First-principles data

Calculations on the fluorine-zinc pair (F<sub>N</sub>–Zn<sub>Ga</sub>) in wurtzite gallium nitride in #186 (charge 0, spin 1/2, about C1 symmetry, nucleus: Ga with 3 N at 1.95 to 1.96 Å, with the most spin) with HSE (remark: this charge is never the stable one; the isotropic part lacks core polarization) yield a principal ⁶⁹Ga hyperfine value (smallest in size) of 2087 MHz, a principal ⁶⁹Ga hyperfine value (middle in size) of 2088 MHz and a principal ⁶⁹Ga hyperfine value (largest in size) of 2350 MHz.